Simulation summary

At the r2SCAN level, RhPt2Zn3 (P4/mmm) shows a density of 13.83 g/cm³, a mean distance to the nearest neighbour of 2.601 Å, a lattice constant a of 3.030 Å, a lattice constant c of 9.016 Å and a mean distance from the Pt site to its 14 nearest neighbours of 2.804 Å.
At the HSE06 level, MgCu2InGaS5 (Cm) shows a density of 3.980 g/cm³, a mean distance to the nearest neighbour of 2.339 Å, a lattice constant a of 20.24 Å, a lattice constant b of 3.871 Å, a lattice constant c of 5.488 Å and a β of the conventional cell of 105.6 °.